Computed values

rutile GeO2 (P42/mnm) with Ti at 4.17% of the Ge positions and a dopant density of 1.5 × 10²¹ /cm³, periodically doped with neutral impurities, r2SCAN cell parameters from before doping, excluding SOC by LAK on r2SCAN geometries (remark: not checked against measurements) → theoretical mean energy of the Ti d level in the gap (above the valence band edge) 2.90 eV, theoretical bottom of the Ti d level in the gap (above the valence band edge) 2.89 eV, theoretical top of the Ti d level in the gap (above the valence band edge) 2.91 eV, filling of the Ti d level in the gap 0.0 %, share on Ti of the Ti d level in the gap 86 %